Simulation summary

Compound	Symmetry	experimental value	Method	IPA birefringence Δn(0) in the static limit	n(0) (IPA)
Bi3AsSe3	P21/m	-	r2SCAN with independent particles and HSE06's gap, at long wavelengths	1.282	4.37
chalcopyrite LISe	-	LiInSe2 (Pna21): refractive index 2.4422 (single crystal, at 650 nm, greatest principal value, as-grown crystal, n_Z)	r2SCAN with independent particles and HSE06's gap, at long wavelengths	0.006	2.32
CuBe<sub>2</sub>GaSe<sub>4</sub>	I-42m	-	r2SCAN with independent particles and HSE06's gap, at long wavelengths	0.022	2.54
MgGe(BO<sub>3</sub>)<sub>2</sub>	R-3	-	r2SCAN with independent particles and HSE06's gap, at long wavelengths	0.080	1.74
indium monosulfide	P6<sub>3</sub>/mmc	-	r2SCAN+rVV10 with independent particles and HSE06's gap, at long wavelengths	0.128	2.55
MgHfN<sub>2</sub>	I4<sub>1</sub>/amd	-	r2SCAN with independent particles and HSE06's gap, at long wavelengths	0.033	2.62
Magnéli phase tetravanadium heptoxide	-	-	r2SCAN+U with independent particles and r2SCAN+U's gap, at long wavelengths	0.857	3.37
BaLa<sub>2</sub>ZnO<sub>5</sub>	I4/mcm	-	r2SCAN with independent particles and HSE06's gap, at long wavelengths	0.017	2.03
LiMnTiO4	C2/c	-	r2SCAN+U with independent particles and r2SCAN+U's gap, at long wavelengths	0.275	2.27
wurtzite-derived Mg<sub>2</sub>PN<sub>3</sub>	-	-	r2SCAN with independent particles and HSE06's gap, at long wavelengths	0.014	1.96
YAl<sub>7</sub>N<sub>8</sub>	Cm	-	r2SCAN with independent particles and HSE06's gap, at long wavelengths	0.012	2.09
ordered chalcopyrite zinc tin phosphide	-	-	r2SCAN with independent particles and HSE06's gap, at long wavelengths	0.023	3.14